Y3Rh2PdSn3 in P-62m by r2SCAN => ρ (I ∥ a) at room temperature 50 micro-ohm cm, resistivity ρc at room temperature 18 micro-ohm cm
trigonal Al2TaTi3C2 in P3m1, no. 156 by PBEsol with spin–orbit coupling => ρ (I ∥ a) at room temperature 16 micro-ohm cm, resistivity ρc at room temperature 47 micro-ohm cm
orthorhombic Pt2LaCa in Amm2, no. 38 by PBEsol with spin–orbit coupling => ρ (I ∥ a) at room temperature 19 micro-ohm cm, electrical resistivity along the b axis at room temperature 20 micro-ohm cm, resistivity ρc at room temperature 26 micro-ohm cm
ZrTi3Sb2P2 in P3m1 by PBEsol with spin–orbit coupling => ρ (I ∥ a) at room temperature 34 micro-ohm cm, resistivity ρc at room temperature 41 micro-ohm cm
hexagonal PdScGe in P-62m, no. 189 by r2SCAN => ρ (I ∥ a) at room temperature 68 micro-ohm cm, resistivity ρc at room temperature 32 micro-ohm cm
Zr6ON2 in Pnnm by r2SCAN => ρ (I ∥ a) at room temperature 120 micro-ohm cm, electrical resistivity along the b axis at room temperature 120 micro-ohm cm, resistivity ρc at room temperature 240 micro-ohm cm
tetragonal FeMn2B2 in P4/mbm, no. 127 by PBEsol => ρ (I ∥ a) at room temperature 30 micro-ohm cm, resistivity ρc at room temperature 39 micro-ohm cm
orthorhombic rhodium diselenide in Pnma, no. 62 by PBEsol => ρ (I ∥ a) at room temperature 130 micro-ohm cm, electrical resistivity along the b axis at room temperature 94 micro-ohm cm, resistivity ρc at room temperature 94 micro-ohm cm